First-principles data

1. P42/nmc Hf₀.₅Zr₀.₅O₂ containing 6.25 cation% La, 6.25 cation% Al and compensating vacancies on 3.12% of O sites, fully relaxed Hf₁₄Zr₁₄La₂Al₂O₆₂ supercell, one special quasi-random structure: r2SCAN+rVV10 (remark: the tetragonal cell is distorted, and is tetragonal only on average) cell volume normalised by the number of cation sites 33.72 Å^3
2. Ir_4 on single-layer MoSe₂, most stable configuration found, no reaction with the surface: PBEsol (remark: the same calculation in r2SCAN+rVV10 missed its lab check) formation energy per atom relative to the bulk metal 3.26 eV, binding energy per atom relative to free atoms (positive = bound) 5.12 eV
3. interstitial H near the interface of Al2O3 on As-terminated In0.5Ga0.5As(001), 0.3 Å into the amorphous Al2O3 from interface 2, the lower As-terminated (001) face of In0.5Ga0.5As against Al2O3, bonded to 1 O at charge +1, bonded to 2 Al at charge -1, Fermi level at the VBM of In0.5Ga0.5As, against H2 molecules: r2SCAN (remark: one site in one model; includes a wider rearrangement of the stack; not checked against measurements) E_f (q = +1) 0.33 eV
4. Al₃Sc (#221), free-standing (110) slab, 0.72 nm thick,, thickness 5 atomic layers, two Al-terminated surfaces, plus an ordered top-side H adlayer, areal density 4.2 at./nm²: r2SCAN adsorption height of H relative to the highest film atom 1.16 Å, d_min(H_ads–Al) 1.80 Å
5. aqueous half-reaction [Fe(NH2OH)(H2O)5]³⁺ + e⁻ ⇌ [Fe(NH2OH)(H2O)5]²⁺, ligand, in any protonation state: hydroxylamine: PBE0-D3(BJ)/SMD//B3LYP-D4 with no outer waters and a literature proton hydration energy (remark: the same calculation in ωB97M-V/SMD missed its lab check; the method's mean absolute error on like measurements is 0.38 V) standard electrode potential relative to the standard hydrogen electrode (SHE) 1.26 V
6. a shorted capacitor of tetragonal (P4mm) PbTiO3 (001) between Ir(001) electrodes, 17 cation planes thick, ending in TiO2, fcc Ir strained to fit the film, abrupt single-domain model, planes counted from the interface that the polarization points away from: r2SCAN+rVV10 (remark: not checked against measurements) average Bader charge of the cations in cation plane 13 2.29 e, average Bader charge of the cations in cation plane 14 1.43 e, average Bader charge of the cations in cation plane 15 2.28 e, average Bader charge of the cations in cation plane 16 1.43 e, average Bader charge of the cations in cation plane 17 2.03 e
7. bare tungsten(110), tetrakis(dimethylamido)hafnium adsorbed on a full inhibitor layer of chlorotrimethylsilane (bound by SiMe3Cl → SiC3H9* + Cl*; 2.0 per nm²), lateral cell area: 1.48 nm²: optB88-vdW//r2SCAN+rVV10 (remark: not checked against measurements; the inhibitors move aside, over an unknown barrier) non-dissociative adsorption energy (negative if bound) -1.14 eV
8. β-Si₃N₄, complex of a missing N atom and a substitutional C impurity at the N site, charge +1, spin 1/2, on the N site with 3 Si at a mean 1.74 Å and the N site with 3 Si at a mean 1.74 Å, about C1 symmetry, nucleus: Si with 4 N at 1.72 to 1.75 Å, 4.47 Å from the atom with the most spin: r2SCAN on HSE06 geometries (remark: this charge is never the stable one; the isotropic part lacks core polarization) isotropic part of the ²⁹Si hyperfine tensor -7.23 MHz, silicon-29 dipolar hyperfine coupling constant (A∥ − A_iso)/2 -0.80 MHz